{"compound": "Fe5Si3", "space_group": "Cmmm", "method": "r2SCAN", "E_f [eV/atom]": -0.21, "expt.": "Fe5Si3 (P63/mcm): formation enthalpy -245 kJ/mol (298 K)"}
{"compound": "Ni2CuAl", "space_group": "R-3m", "method": "r2SCAN", "DOS within ~0.4 eV of E_F [states/eV per atom]": 0.813, "electron spin polarization in an energy window around E_F [%]": -39.54, "maximum site-projected spin moment [μ_B]": 0.562}